According to DFT-r2SCAN, the (101) surface of AgZn2AlO4 (I-42m) (remark: may be polar) has an E_surf of 1.29 J m⁻².
According to DFT-r2SCAN, the tetragonal Ir4LaCsGe2Si2 (001) surface (P4/mmm) (another cut) has an E_surf of 0.49 J m⁻².
At the DFT-PBEsol level, the orthorhombic RuSi (011) surface (Pnma) shows an E_surf of 2.19 J m⁻².
According to DFT-PBEsol, the rhombohedral Hf3C2As2 (0001) surface (R-3m) has an E_surf of 0.29 J m⁻².
At the DFT-r2SCAN level, the tetragonal IrRuFeGe (112) surface (P4/nmm) shows an E_surf of 1.71 J m⁻².
At the DFT-r2SCAN level, the (310) surface of Hf3NiPt2 (C2/c) (no spin) shows an E_surf of 1.79 J m⁻².
According to DFT-r2SCAN, the tetragonal In2Ag5Cu (111) surface (P4/mmm) has an E_surf of 0.85 J m⁻².
At the DFT-r2SCAN level, the (102) surface of BaSrCaH4F2 (I4mm) shows an E_surf of 0.39 J m⁻².